First-principles data

1. amorphous InGaZnO₄ cooled from the melt at 270 K/ps, O atom (bonded to 1 In, 1 Ga and 1 Zn; 3.90 Å from the defect) at interstitial H (charge +1; as a hydroxyl; nearest metals Zn at 2.5 Å, Ga at 2.6 Å, In at 2.6 Å, Zn at 2.9 Å and In at 3.1 Å): r2SCAN (remark: such values missed their lab check; a learned potential made the glass) oxygen-17 quadrupolar coupling C_Q 4.85 MHz, electric field gradient asymmetry parameter 0.20
2. monoclinic (P21/c) HfO2 with In on 6.25% of the cation sites and compensating vacancies on 1.56% of the O sites, clamped to the polar phase's (111) plane at -2% biaxial strain, in its own lowest orientation, one quasi-random Hf30In2O63 cell: LDA (remark: not checked against measurements; the monoclinic phase is strongly distorted) calculated E_gap (counting any defect levels) 3.51 eV
3. low-cristobalite SiO₂ (101) facet terminated by single silanols at 4.9/nm², N atom (in C7H12HfNS; bonded to 2 C and Hf) of the adsorbed product of the step O-Hf(C5H5)(NMe2)2* + H2S → O-Hf(C5H5)(NMe2)(SH)* + HNMe2 (earlier: HfCp(NMe2)3 binds at O-H and loses NMe2 as HNMe2), surface coverage 0.61 nm⁻²: r2SCAN ΔSCF on r2SCAN+rVV10 geometries (remark: its lab check passed, but had no case like this; the product may have lower forms) binding energy E_b of the nitrogen 1s level with respect to the vacuum level of the surface without adsorbates (calibrated to one measured line) 403.42 eV
4. alpha-Al₂O₃, (N(O)–V(O)) defect complex, charge 0, spin 1/2, about C1 symmetry, nucleus: Al with 5 O at 1.87 to 2.04 Å and 1 N at 1.88 Å, 5.76 Å from the atom with the most spin: HSE06 (remark: the isotropic part lacks core polarization) isotropic hyperfine parameter a for ²⁷Al 26.4 MHz, ²⁷Al anisotropic hyperfine constant b (A∥ = a + 2b) 1.61 MHz
5. gas-phase H₂O activation by Ru(CO)₃ through oxidative addition to yield RuH(OH)(CO)₃: ωB97M-V//ωB97X-D3(BJ) (remark: this method missed its lab check on activation energies) enthalpic barrier at 298 K from infinitely separated reactants along the singlet reaction path -8.4 kJ/mol
6. an intermediate of the gas-phase ligand exchange Ni(CH2CHCH2)Cp + Al(CH3)2Cl → NiCpCl + Al(CH2CHCH2)(CH3)2, singlet, with both the old and the new bonds: ωB97X-D3(BJ) (remark: spin-contaminated) Al-C bond distance (bond that forms during the reaction) 2.05 Å, Mayer bond order of the new Al–C bond made by the reaction 0.81
7. 3C polytype of SiC (F-43m) in which arsenic substitutes for 1.56% of the carbon atoms (7.6×10²⁰ dopants per cm³), neutral dopants in a periodic supercell, undoped r2SCAN lattice parameters, without SOC: LAK on r2SCAN geometries (remark: not checked against measurements; the Fermi level is uncertain) height of the Fermi level above the conduction band bottom 0.368 eV
8. Cu₂O(100) surface bearing 5.6 bridging OH groups per nm², representing the native oxide of copper, reaction [C4H9O3P]H* + Ru(EtCp)2 → [C4H9O3P]Ru(EtCp)* + EtCpH (Ru(EtCp)2 = bis(ethylcyclopentadienyl)ruthenium) at a full inhibitor layer of butylphosphonic acid (bound by BuPO3H2 + OH* → PC4H10O3* + H2O; 5.6 per nm²), cell footprint 1.43 nm², gas pressure set to 10 Pa: transition-state theory on r2SCAN+rVV10 (remark: not checked against measurements; a surface atom is drawn up, over an unknown barrier; crowded by its periodic images; from a constrained structure, not a true saddle; the final products' energy is unknown; with estimated vibrations) lg(r_net / s⁻¹) per site, competing pathways excluded, T = 150 °C -94.4, lg(r_net / s⁻¹) per site, competing pathways excluded, T = 250 °C -76.4, lg(r_net / s⁻¹) per site, competing pathways excluded, T = 350 °C -64.2
9. a-Ta₂O₅ slab with 4.7 surface OH per nm², dichlorobis(cyclopentadienyl)hafnium adsorbed, 1.27 nm² supercell: r2SCAN+rVV10 (remark: not checked against measurements; one patch of a glass that a learned potential made; the slab has a lower form) molecular adsorption energy, E(surface + molecule) − E(surface) − E(molecule) -1.47 eV
10. otherwise H-covered Si(001)-2×1, calculated in a cell of four dimers, reaction Cl* + H* → HCl(g) (recombinative desorption) at neighbouring atoms of two dimers in one row (Si-Cl and Si-H), 1.18 nm² surface cell: RPBE//r2SCAN+rVV10 (remark: not checked against measurements) ΔE_rxn (separated products) 2.75 eV, reaction energy, final state = products on the surface before desorption 2.84 eV, desorption energy of the gas-phase product -0.09 eV
11. isolated Cu adatom on Co(0001) with 25% Si in the top layer: transition-state theory on r2SCAN+rVV10 with RPBE's prefactor (remark: not checked against measurements; the added element's arrangement is assumed; only a scale, as the barrier is under 3 kT) single-path hopping rate in the most favourable direction at 400 °C 1.4e+11 s⁻¹
12. SiH₂SiH₂* → 2 SiH₂* on the Si-terminated (112) surface of tetragonal WSi₂: r2SCAN+rVV10//rev-vdW-DF2 (remark: not checked against measurements) surface reaction energy ΔE, each adsorbate in its own cell -0.31 eV
13. CH₂OH(a) → CHOH(a) + H(a) on the Ir(211) facet: r2SCAN+rVV10//rev-vdW-DF2 (remark: not checked against measurements) surface reaction energy ΔE, each adsorbate in its own cell -0.60 eV
14. Lu1 Tl3 [Pm3̄m], r2SCAN-relaxed structure: LAK + Boltzmann transport with a constant mean free path (remark: the same calculation in r2SCAN missed its lab check) apparent carrier conc. n_Hall at 295 K (from magnitude of avg. R_H) 58.5 ×10²² cm⁻³, μ_H(295 K) per nm of mean free path 0.100 cm² V⁻¹ s⁻¹
15. electron-induced loss of a singly charged fluorine cation from gas-phase SiF₂I₂ leaving neutral SiFI₂ and 2 free electrons: CCSD(T)//ωB97X-D3(BJ) (remark: not checked against measurements) 0 K thermochemical limit for the reaction 23.82 eV
16. beta-MoSi2 [P6222], Se on Si's site: DD-RSH-CAM nearest-neighbour distance d_NN of Se (neighbour: Mo), charge +2 2.55 Å, off-center distance of the Se dopant, charge state +2 0.01 Å